Calculations on an O atom (bonded to 2 In, 1 Ga and 1 Zn at 1.96 to 2.23 Å) in am-InGaZnO4 (defect-free quenched configuration #2) with r²SCAN with semicore states (remark: such values missed their lab check; a learned potential made the glass) yield a ¹⁷O quadrupolar coupling constant C_Q of 2.19 MHz.